Calculated properties

According to r2SCAN+rVV10, LaAlCrS4 (space group I4/mcm) has a D_calc of 3.55 g cm⁻³, an energy relative to competing phases of 47 meV atom⁻¹ and a cohesive energy E_c of 5.03 eV per atom.
According to r²SCAN, Li6BBiN2 (space group P1) has a D_calc of 3.51 g cm⁻³ and a cohesive energy E_c of 3.55 eV per atom.
In experiments on BeLiAs (ZrSiS type, P4/nmm), the density is 3.41 g/cm³ (single crystal). At the r²SCAN level, BeLiAs (space group R3m) shows a D_calc of 3.75 g cm⁻³ and a cohesive energy E_c of 3.28 eV per atom.
According to r²SCAN, SnIrNb (space group F-43m) has a D_calc of 11.24 g cm⁻³, an energy relative to competing phases of -241 meV atom⁻¹ and a cohesive energy E_c of 6.26 eV per atom.
Experimentally, Pb4Fe3O8Cl (P4/mmm) has a density of 7.7 g/cm³ (hematophanite). According to r2SCAN+U, Pb4Fe3O8Cl (space group P4/mmm) has a D_calc of 8.14 g cm⁻³ and an energy relative to competing phases of 19 meV atom⁻¹.
According to GGA-PBE, KIF6 (space group Fm-3m) has a D_calc of 2.22 g cm⁻³ and a cohesive energy E_c of 3.09 eV per atom.
According to r²SCAN, CuCo2V (space group Fm-3m) has a D_calc of 8.46 g cm⁻³, an energy relative to competing phases of 60 meV atom⁻¹, a cohesive energy E_c of 4.52 eV per atom and a N(E_F) of 0.57 per eV per atom.
According to GGA-PBEsol, Ti2Ge3O10 (space group Cm) has a D_calc of 5.34 g cm⁻³.
At the r²SCAN level, PdYAs (space group P63mc) shows a D_calc of 7.51 g cm⁻³, an energy relative to competing phases of 17 meV atom⁻¹, a cohesive energy E_c of 4.99 eV per atom and a N(E_F) of 0.12 per eV per atom.
According to r²SCAN, BaH5B (space group Pmmn) has a D_calc of 3.28 g cm⁻³, an energy relative to competing phases of -19 meV atom⁻¹ and a cohesive energy E_c of 3.36 eV per atom.
At the r²SCAN level, Sr4Ta2O9 (space group P321) shows a D_calc of 6.32 g cm⁻³, an energy relative to competing phases of 20 meV atom⁻¹ and a cohesive energy E_c of 6.50 eV per atom.
According to r2SCAN+U, Rb2KCrF6 (space group Fm-3m) has a D_calc of 3.65 g cm⁻³ and an energy relative to competing phases of -38 meV atom⁻¹.
In experiments on MoCaO3 (perovskite type, Pnma), the density is 5.171 g/cm³ (X-ray cell volume). At the r²SCAN level, MoCaO3 (space group Imma) shows a D_calc of 5.11 g cm⁻³, an energy relative to competing phases of 56 meV atom⁻¹, a cohesive energy E_c of 5.84 eV per atom and a N(E_F) of 0.33 per eV per atom.
According to r²SCAN, Ir5FeMn3Sc (space group I41md) has a D_calc of 14.36 g cm⁻³, an energy relative to competing phases of 90 meV atom⁻¹, a cohesive energy E_c of 5.86 eV per atom and a N(E_F) of 0.62 per eV per atom.
At the r²SCAN level, Hf2CdCaO6 (space group Pmn21) shows a D_calc of 8.00 g cm⁻³, an energy relative to competing phases of 11 meV atom⁻¹ and a cohesive energy E_c of 6.50 eV per atom.
According to r²SCAN, VNi6Rh (space group Cmmm) has a D_calc of 9.40 g cm⁻³, an energy relative to competing phases of 45 meV atom⁻¹, a cohesive energy E_c of 4.85 eV per atom and a N(E_F) of 0.85 per eV per atom.
At the r²SCAN level, TiCoNa2O4 (space group Imma) shows a D_calc of 4.31 g cm⁻³, an energy relative to competing phases of 58 meV atom⁻¹ and a cohesive energy E_c of 5.10 eV per atom.
At the r2SCAN+U level, Fe3O2F5 (space group C2) shows a D_calc of 4.33 g cm⁻³ and an energy relative to competing phases of 19 meV atom⁻¹.
At the r2SCAN+U level, CrTlF4 (space group C2/c) shows a D_calc of 6.30 g cm⁻³ and an energy relative to competing phases of -27 meV atom⁻¹.
According to r2SCAN+rVV10, Rb2AuBi (space group Cmcm) has a D_calc of 6.28 g cm⁻³, an energy relative to competing phases of -28 meV atom⁻¹ and a cohesive energy E_c of 2.49 eV per atom.
According to r2SCAN+rVV10, CuTeCl (space group Pm) has a D_calc of 5.16 g cm⁻³ and a cohesive energy E_c of 3.05 eV per atom.
According to r²SCAN, Ta2VRe (space group Fm-3m) has a D_calc of 15.58 g cm⁻³, a cohesive energy E_c of 7.34 eV per atom and a N(E_F) of 0.81 per eV per atom.
At the GGA-PBE level, CsGeSbS4 (space group P21) shows a D_calc of 3.43 g cm⁻³, an energy relative to competing phases of -1 meV atom⁻¹ and a cohesive energy E_c of 3.39 eV per atom.
At the r²SCAN level, Ba3Ag2AuBi3 (space group Cmcm) shows a D_calc of 8.03 g cm⁻³, an energy relative to competing phases of 4 meV atom⁻¹, a cohesive energy E_c of 3.30 eV per atom and a N(E_F) of 0.018 per eV per atom.